{"compound": "pyrochlore lutetium dititanate", "system": "uniaxially strained by +0.5% along [001]", "method": "r²SCAN", "remark": "without LO-TO splitting", "highest phonon wavenumber at q = 0 (without LO–TO splitting) [1/cm]": 801}
{"compound": "PbCdSe2", "space_group": "R3m", "method": "LDA", "remark": "without LO-TO splitting", "highest phonon wavenumber at q = 0 (without LO–TO splitting) [1/cm]": 206}